NaCl-type scandium phosphide / RPBE//rev-vdW-DF2 (remark: not checked against measurements) / ΔG_f(200 °C) in the harmonic approximation, relative to solid Sc and black P: -1.475 eV per atom / ΔG_f(300 °C) in the harmonic approximation, relative to solid Sc and black P: -1.470 eV per atom / ΔG_f(400 °C) in the harmonic approximation, relative to solid Sc and black P: -1.465 eV per atom
lithium tantalate (LiTaO3) in #161, LiNbO3-type crystal, 1D strain normal to (10-10), transverse cell dimensions held constant / PBEsol / tensile Cauchy stress σ at a strain of 9.4%: 12.3 GPa / tensile Cauchy stress σ at a strain of 9.8%: 12.2 GPa / tensile Cauchy stress σ at a strain of 10.5%: 11.9 GPa / tensile Cauchy stress σ at a strain of 12%: 11.3 GPa
antipolar Pbca phase of Hf0.5Zr0.5O2 with Ga substituted on 6.25% of the cation sites and 1.56% of the O sites vacant for charge compensation, in-plane lattice fixed to the polar phase's (111) plane at -3% biaxial strain, most stable orientation of this phase, one Hf15Zr15Ga2O63 special quasirandom structure / r²SCAN+rVV10 (remark: not checked against measurements) / shortest lattice parameter of the pseudocubic cell: 4.947 angstrom / intermediate pseudocubic lattice parameter: 5.019 angstrom / largest of the three pseudocubic cell lengths: 5.174 angstrom
second intermediate in the aqueous cleavage of the Si-O bond of Si(OSiH3)2F-OSiH3 (a cluster model of SiO2) by F⁻ with NH4⁺, 3 further explicit waters, etchant at 1 mol/L, its parts already together, associative path; at this point: adduct / ωB97M-V/SMD//B3LYP-D4 / Si–O(leaving group) Wiberg bond index: 0.56 / IAO partial charge of the central Si: 1.88 e / IAO partial charge of the leaving oxygen atom: -1.01 e
polar orthorhombic (Pca21) HfO2 with Si on 3.12% of the cation sites and uncompensated vacancies on 3.12% of the O sites, stress-free, one quasi-random Hf31SiO62 cell / PBEsol (remark: not checked against measurements) / a: 5.226 angstrom / unit-cell dimension along the b axis: 4.997 angstrom / c-axis length: 5.004 angstrom
the reaction cyclo[CH2CH2CH2CH2CH]* → cyclo[CH2CH2CH2CHCH]* + H* on N-terminated ε-TaN(10-11) / r²SCAN+rVV10//rev-vdW-DF2 (remark: the same calculation in rev-vdW-DF2 missed its lab check) / energy barrier for the surface reaction from the adsorbed initial state: 0.40 eV
Al/Sc-terminated Al3Sc(111) with F in a subsurface interstitial position, weakest-bound F at 4.6 atoms/nm² (4/cell), most stable site at 2.15–4.3 Å depth, others still adsorbed / BEEF-vdW on rescaled rev-vdW-DF2 geometries (remark: the same calculation in rev-vdW-DF2 missed its lab check on pure metals) / energy with respect to surface-adsorbed F: 2.43 eV
beta-Ga2O3 in C2/m, interstitial P, in the lowest form on its migration path / PBEsol (remark: not checked against measurements) / relaxation volume for q = +3, E_F at the VBM: 21.5 Å^3 / trace of the relaxation volume tensor for q = +3, E_F at the CBM: 43.4 Å^3
a-MoO3 with 4.1 OH/nm² (Mo native oxide model), reaction O-H* + MoO2Cl2 → O-MoO2Cl* + HCl at a full inhibitor layer of butylphosphonic acid (bound by BuPO3H2 + OH* → PC4H10O3* + H2O; 3.4 per nm²), less one molecule per cell,, 1.46 nm² of surface per supercell / r²SCAN+rVV10 (remark: not checked against measurements; from a constrained structure, not a true saddle; one patch of a glass that a learned potential made; the products lie above the transition state; the reference layer relaxed to a lower form) / E_TS relative to the separated reactants: -0.21 eV / inhibitor-induced shift in transition-state energy (inhibited minus uninhibited surface, each at its best site): -0.23 eV
the Σ21 (111) twist grain boundary in fluorite NiSi2 / PBEsol + Landauer transport (remark: the same calculation in r2SCAN missed its lab check on pure metals' clean boundaries) / Sharvin-corrected specific resistance: 3.19 fΩ m² / average reflection probability R: 66.1 % / Landauer–Büttiker conductance per unit area: 0.2074 ×10¹⁵ S/m²
the gas-phase reaction Te(NHtBu)2 → Te(NHtBu) + NHtBu / PBE0-D3(BJ) (remark: not checked against measurements) / bond dissociation enthalpy (BDE) at 298 K: 198.6 kJ/mol / reaction entropy ΔS_r (298 K, 1 bar): 212 J/(mol K)
isolated system of one neutral strontium atom and one neutral mercury atom, for the lowest state found, signed by the polarity of the mercury end / scalar-relativistic r²SCAN / permanent dipole moment (PDM) at R = 2.4 Å: -2.55 D / permanent dipole moment (PDM) at R = 2.6 Å: 1.74 D / permanent dipole moment (PDM) at R = 2.8 Å: 1.32 D / permanent dipole moment (PDM) at R = 3 Å: 0.96 D / permanent dipole moment (PDM) at R = 3.25 Å: 0.57 D / permanent dipole moment (PDM) at R = 3.5 Å: 0.25 D
RhAl in Pm-3m, free-standing 0.63 nm thick (110) film, 3 atomic layers, with 8 N atoms/nm² adsorbed in an ordered layer on the top face, 300 K, current along [001] / PBEsol on rescaled r²SCAN geometries (remark: not checked against measurements; functionals differ widely on its moments) / Sharvin conductance per unit width with E_F shifted by -0.2 eV: 7.72 G₀/nm / Sharvin conductance per unit width with E_F shifted by -0.1 eV: 7.00 G₀/nm / Sharvin conductance per unit width with E_F shifted by +0.1 eV: 7.00 G₀/nm / Sharvin conductance per unit width with E_F shifted by +0.2 eV: 5.88 G₀/nm
single Rh adatom at an A-type step on Rh(111) with Mg in every other edge site / transition-state theory on PBEsol (remark: the same calculation in r2SCAN+rVV10 missed its lab check on barriers; the adatom is metastable, as it's lower once it enters or rearranges the surface; the added element's arrangement is assumed) / edge-diffusion jump rate per path along the base of the step at 25 °C: 0.0047 s⁻¹ / edge-diffusion jump rate per path along the base of the step at 100 °C: 4.7 s⁻¹ / edge-diffusion jump rate per path along the base of the step at 250 °C: 12000 s⁻¹ / edge-diffusion jump rate per path along the base of the step at 400 °C: 970000 s⁻¹
α-quartz silicon dioxide in #154, Pd dopant on a Si site, N↑ − N↓ equivalent to 2 μB at q = 0 and 1 μB at q = -1, higher-lying local minimum at q = -1 / HSE06 + one-dimensional multiphonon theory (remark: the spin is unsure; a lower state was found; from an extrapolated curve; other routes probably dominate; such values missed their lab check badly, and real capture can be far faster) / direct nonradiative multiphonon hole capture cross section at room temperature, initial charge state -1: 8.4e-21 cm² / direct nonradiative multiphonon hole capture cross section at T = 150 K, initial charge state -1: 2.4e-21 cm² / direct nonradiative multiphonon hole capture cross section at T = 450 K, initial charge state -1: 3.7e-20 cm² / hole trapping coefficient at room temperature via direct multiphonon emission, trap charge state -1 prior to capture: 4.8e-14 cm³/s / activation energy of the hole capture cross section near 300 K for charge state -1: 0.08 eV
substitutional C at the Co site 0.1 Å below the Co/Si-terminated CoSi(100) surface, structural relaxation displaces carbon from the site / rev-vdW-DF2 (remark: this method missed its lab check on pure metals; the clean slab may be magnetic) / C-for-Co replacement energy (reservoirs: gaseous CH4 minus 2 H2, ferromagnetic bulk Co): 3.37 eV